Simulation summary

r²SCAN+rVV10 predicts that C8H16N2O4 [P2_1] has an average electron effective mass of 4.60 m_e. r²SCAN+rVV10 gives C24H34O2S2 [P-1] an average Bader charge of C of 0.05 e, an average Bader charge of H of 0.02 e, an average Bader charge of O of -1.20 e and an average Bader charge of S of 0.25 e. r2SCAN meta-GGA gives Na10EuSn12 [I-43m] an average Bader charge of Na of 0.81 e, an average Bader charge of Eu of 1.21 e and an average Bader charge of Sn of -0.78 e. r2SCAN meta-GGA predicts that LaPd5As2 [Immm] has an average Bader charge of La of 1.68 e, an average Bader charge of Pd of -0.26 e and an average Bader charge of As of -0.18 e.